Simulation summary

[r2SCAN on HSE06 geometries] 4H-carborundum, complex of vanadium replacing silicon and arsenic replacing silicon, 4H polytype, charge +1, spin 1/2, on the hexagonal site of Si and the quasi-cubic site of Si, about Cs symmetry, nucleus: Si with 4 C at 1.87 to 1.90 Å, 3.04 Å from the atom with the most spin (remark: the isotropic part lacks core polarization): isotropic ²⁹Si hyperfine parameter A_iso = -47.2 MHz, anisotropic ²⁹Si hyperfine constant b (A∥ = a + 2b) = -2.61 MHz
[PBEsol on HSE06 geometries] diamond cubic Si (Fd-3m), Se on Si's site next to Se on Si's site, charge +1, spin 1/2, about D3d symmetry, nucleus: Si with 4 Si at 2.35 to 2.36 Å, 4.41 Å from the atom with the most spin, mean of 6 alike (remark: probably depends on the cell's size; sensitive to the k-mesh; the isotropic part lacks core polarization): isotropic ²⁹Si hyperfine parameter A_iso = -8.20 MHz, anisotropic ²⁹Si hyperfine constant b (A∥ = a + 2b) = 0.05 MHz
[DD-PBE0 on HSE06 geometries] β-trisilicon tetranitride, Ir_i, charge +1, spin 1, about S6 symmetry, nucleus: Si with 4 N at 1.71 to 1.76 Å, 2.81 Å from the atom with the most spin, mean of 6 alike (remark: the isotropic part lacks core polarization): isotropic ²⁹Si hyperfine parameter A_iso = 0.64 MHz, anisotropic ²⁹Si hyperfine constant b (A∥ = a + 2b) = -0.51 MHz